Computed values

Formula, Space group, Case, Method, Remark, Result
reaction Ni(Me-amd)* → Ni(CH3NC(CH3)NCH2)* + H* on Al-terminated Ni2Al3(10-11), -, "Me-amd: N,N'-dimethylacetamidinate", RPBE//rev-vdW-DF2, "the barrier may be too low, as DFT didn't follow the whole path", barrier height from the adsorbed reactant to the transition state 0.74 eV
hydroxylated monoclinic ZrO₂(1̄11) surface (4.5 bridging OH/nm²), -, "C atom (bonded to H, 2 C and Ru, and to Zr of the surface) of intact adsorbed Ru(EtCp)2, surface coverage 0.75 nm⁻²", HSE06 ΔSCF on r²SCAN+rVV10 geometries, "its lab check passed, but had no case like this", "C 1s core-level binding energy (CLBE, from the surface's pre-adsorption vacuum level, aligned to one measured peak) 289.28 eV"
(CH₃)₂NNH₂(a) → CH₃N(CH₂)NH₂(a) + H(a) on Ir(111) precovered with 1.9 hexafluoroacetylacetonato ligands/nm², -, "1.61 nm² cell, hfac: hexafluoroacetylacetonate", harmonic transition-state theory on RPBE//rev-vdW-DF2, "any barrier to entering the layer is left out; may be too fast, as any rise to the separated fragments isn't counted", "log₁₀ of the reaction probability per gas-surface collision at 300 °C, without blocking by the layer -11.8"
Mg₃CdTe₄, P4̄3m, "bismuth on the tellurium site (BiTe), ordered alloy", hybrid DFT (HSE06), a charge may not be stable; not checked against measurements, max. stable charge state q 3 e
α-quartz silicon(IV) oxide, -, "silver on the silicon site (AgSi), spin magnetic moments of 1 and 0 μB in charge states -2 and -3, respectively, metastable in charge state -3", DFT (r2SCAN), an unsure charge correction; such values missed their lab check, "E(q = -2, Req of q = -3) − E(q = -2, Req of q = -2) 1.66 eV; E(q = -3, Req of q = -2) − E(q = -3, Req of q = -3) 1.26 eV"
Ni_W–H_ad complex in free-standing monolayer 2H-WS₂, -, -, hybrid DFT (HSE06), "such sites, shapes and spins missed their lab check", "minimum H–S distance for defect charge -1 1.35 Å; h_H above the outer atomic plane (q = -1) 1.11 Å; H Bader charge, charge state -1 -0.02 e; N_↑ − N_↓ (q = -2) 1 Bohr magnetons; minimum Ni–S distance for defect charge -2 2.26 Å; Ni Bader charge, charge state -2 0.64 e"
one S atom on free-standing monolayer h-BN with a four-atom hole (one B and its three neighbours), -, where it lands, r²SCAN+rVV10, bonds of the sheet break open, "distance from the midplane of the sheet 1.10 Å; Bader effective charge of S -1.26 e; atomic magnetic moment of S, integrated over the PAW sphere 0.00 Bohr magnetons; smallest separation between the guest sulfur and any boron atom of the host sheet 1.81 Å; largest sheet-atom displacement 0.58 Å; net spin magnetic moment μs 0.00 Bohr magnetons"
clean (110)-oriented GaAs surface, -, "reaction PH3(g) → PH2* + H* (dissociative adsorption; PH2 goes to the Ga atom and H to the N atom) at two bonded surface atoms (bare Ga and bare N), cell cross-section 1.35 nm² parallel to the surface", r²SCAN+rVV10, not checked against measurements, "pre-reaction adsorption energy, negative when bound -0.84 eV; reaction energy relative to the separated reactants -1.63 eV; reaction energy ΔE, separated reactants → product, at the most favorable site found -2.00 eV"